Computed values

HSE06 ΔSCF on r2SCAN geometries run on ZrHfO₄ (Pc), Sr_Hf–C_O center, polar orthorhombic phase, Hf and Zr in alternate (001) planes, charge 0, on the O site with 2 Zr at 2.04 to 2.16 Å and 1 Hf at 2.13 Å, atom: Sr with 7 O at 2.26 to 2.87 Å, part of the defect (remark: such values missed their lab check, which had only other elements) finished: Sr 3d XPS chemical shift vs. Sr on the Hf site (q = -2) = 0.70 eV
PBEsol ΔSCF on r2SCAN geometries run on tetragonal TiSrO₃, Au_Ti defect, charge -3, atom: Sr with 10 O at 2.54 to 3.13 Å and 1 Au at 2.89 Å, 2.9 Å from the defect (remark: such values missed their lab check, which had only other elements) finished: ΔE_B(Sr 3d) relative to the perfect crystal = -0.36 eV
r2SCAN ΔSCF run on monoclinic ZrO₂, V_O–Sr_Zr center, charge 0, on the O site with 3 Zr at 2.05 to 2.16 Å, atom: Sr with 7 O at 2.28 to 3.07 Å, part of the defect (remark: such values missed their lab check, which had only other elements) finished: Sr 3d XPS chemical shift vs. Sr on the Zr site (q = -2) = 1.39 eV, initial-state term of ΔE_B(Sr 3d) (reference: Sr on the Zr site, defect charge -2) = 1.36 eV, final-state contribution to the Sr 3d core-level shift relative to Sr on the Zr site in charge state -2 = 0.03 eV